Calculated properties

When AlGaNP (11-20) in No. 156 (7.0-Å-thick slab) is calculated with HSE06, the calculated minimum vertical band gap is 2.029 eV.
When the neutral Va<sub>V</sub> defect in VNb<sub>2</sub>N<sub>3</sub> in No. 187 (24 atoms per supercell) is calculated with GGA-PBE, the mean radial displacement of the defect's first coordination shell (positive outward) is 0.113 Å and the greatest distance moved by any host atom is 0.115 Å.
When MoYSe<sub>3</sub> in No. 156 is calculated with PBE+rVV10L (remark: doubtful: it includes the strain energy of another functional's geometry), the E<sub>f</sub> is -0.7 eV/atom.
We ran r²SCAN+SOC on Ga<sub>2</sub>PAs (11-20) in No. 156 (5.9-Å-thick slab) (remark: doubtful: it includes the strain energy of another functional's geometry) and found that its specific surface energy is 0.8 J/m².
When GaBAl6N8 in F-43m is calculated with PBE+D3(BJ), the harmonic average of the effective mass of holes over crystal directions is 0.654 m₀.
When corundum-type indium sesquioxide (0001) (12.3-Å-thick slab) is calculated with r²SCAN, the CBM depth below vacuum is 4.6 eV. In experiments on In2O3 (Ia-3), the electron affinity is 4.5 eV.
We ran GGA-PBEsol on the As<sub>Te</sub> defect in mercuric telluride (HgTe) in No. 154 (substitution level 1/12) and found that its calculated widest band gap in the vicinity of the Fermi level is 0.425 eV and its calculated energy of the lowest unoccupied state relative to the highest occupied state is 0.000 eV. As measured, undoped HgTe (zincblende, F-43m) has a band gap of 0.0 eV (298 K, zero-gap, direct).
We ran GGA-PBEsol on strontium aluminum tantalate (Sr<sub>2</sub>AlTaO<sub>6</sub>) in No. 12 and found that its lattice parameter a is 9.526 Å, its b is 5.500 Å and its lattice parameter c is 5.500 Å.
We ran GGA-PBE on the (010) surface of VRuO4 in Cmmm (10.0 Å film) and found that its specific surface energy is 0.8 J/m².
We ran SevenNet-l3i5 (machine-learned potential) on Zn substituting for Mg in MgSiN2 in R-3m (1 in 7) and found that its substitution energy is 2.2 eV.
When Sn<sub>4</sub>Ni in No. 68 is calculated with GGA-PBEsol, the N(E) within ~0.4 eV of E<sub>F</sub> is 0.411 states/eV per atom.
We ran GGA-PBEsol on Ti<sub>2</sub>HfN<sub>3</sub> in No. 139 and found that its cell volume per atom is 10 Å³/atom.
When Al<sub>3</sub>CuNi (11-20) in No. 164 (6.1-Å-thick slab) is calculated with r²SCAN, the specific surface energy is 1.5 J/m².
We ran GGA-PBE on niobium tungsten telluride (NbWTe4) in P-6m2 and found that its N(E) within ~0.4 eV of E<sub>F</sub> is 0.462 states/eV per atom.
When L12 Pt<sub>3</sub>Pd is calculated with LAK, the Γ-point frequency of the computational cell's topmost phonon branch is 185.8 1/cm.
We ran r²SCAN on CoRuGeSi (100) in No. 4 (9.2-Å-thick slab) and found that its magnetization M is 0.1 μ_B/atom.
We ran MACE-MPA-0 (machine-learned potential) on the neutral v<sub>Ga</sub> defect in a sheet of nickel gallium sulfide (NiGa<sub>2</sub>S<sub>4</sub>) (28 atoms per supercell, pure elements as reference) and found that its ΔE<sub>f</sub> is 2.4 eV.
When a neutral O vacancy in HfZrO4 in I41/a (24-atom cell, from the pure elements) is calculated with r²SCAN, the ΔE<sub>f</sub> is 6.5 eV.
We ran GGA-PBE on a (0001)-oriented film of cobalt (Co) (approximately 14 Å thick, with Rh on the outermost Co sites) and found that its N(E) within ~0.2 eV of E<sub>F</sub> is 1.109 states/eV per atom, its spin polarisation of the electronic states near the Fermi level is -36.21 % and its maximum atom-resolved spin moment is 1.814 μ_B.
We ran PBE+D3(BJ) on InBi<sub>2</sub>SbTe<sub>6</sub> in No. 8 and found that its E<sub>f</sub> is -0.2 eV/atom.
When Al<sub>2</sub>BiLaO<sub>6</sub> in No. 146 is calculated with r²SCAN (remark: doubtful: it includes the strain energy of another functional's geometry), the alloy formation enthalpy from the R3c parent compounds BiAlO<sub>3</sub> and LaAlO<sub>3</sub> is 5.994 meV per atom.
We ran GGA-PBE on a (100)-oriented film of Ag<sub>3</sub>Ni<sub>2</sub> (thickness: approx. 8 Å) and found that its vacuum work function is 4.5 eV.
When perovskite potassium nickel trifluoride is calculated with PET-OMat-S+D3(BJ) (machine-learned potential), the cell volume per atom is 13 Å³/atom.
When SiGe (100) in No. 51 (hydrogen-terminated film, 9.9 Å thick) is calculated with HSE06@PBE, the calculated minimum vertical band gap is 1.735 eV.
When NiPtFe<sub>2</sub> (110) in No. 47 (4.2-Å-thick slab) is calculated with GGA-PBEsol, the magnetization M is 1.8 μ_B/atom.
When the neutral v<sub>C</sub> defect (site 2 of 3) in GeSi<sub>8</sub>C<sub>3</sub> in No. 156 (36 atoms per supercell, pure elements as reference) is calculated with PET-OMat-S (machine-learned potential), the ΔE<sub>f</sub> is -2.6 eV.
When the neutral v<sub>As</sub> defect (site 4 of 4) in Al<sub>4</sub>GaAs<sub>4</sub>Sb in No. 8 (30 atoms per supercell, pure elements as reference) is calculated with TPSS (remark: doubtful: it includes the strain energy of another functional's geometry), the ΔE<sub>f</sub> is 3.8 eV.
When the neutral N<sub>i</sub> defect in fluorite-type CuAl<sub>2</sub> (supercell size: 24 atoms, chemical potential limit: Al-rich) is calculated with GGA-PBE (remark: doubtful: it includes the strain energy of another functional's geometry), the ΔE<sub>f</sub> is 1.0 eV.
We ran GGA-PBEsol on Nb<sub>2</sub>Se<sub>8</sub>I in No. 97 and found that its density is 5.529 g cm⁻³, its mean nearest-neighbour (NN) spacing is 2.517 Å, its lattice parameter a is 9.432 Å, its lattice parameter c is 12.76 Å and its mean Nb–neighbor distance (8 nearest neighbors) is 2.648 Å. Experiment gives Nb2Se8I (I422) a = 9.515, c = 12.8 Å ((TaSe4)2I type, single crystal, X-ray diffraction).
When the (010) surface of HfSiO4 in Cmmm (13.0 Å film) is calculated with LDA (remark: doubtful: it includes the strain energy of another functional's geometry), the specific surface energy is 1.7 J/m².
When ferroelectric sodium nitrite (110) (14.8-Å-thick slab) is calculated with revTPSS (remark: doubtful: it includes the strain energy of another functional's geometry), the specific surface energy is 0.1 J/m².
We ran rev-vdW-DF2 on ReMoS<sub>4</sub> in No. 6 and found that its N(E) within ~0.2 eV of E<sub>F</sub> is 0.489 states/eV per atom.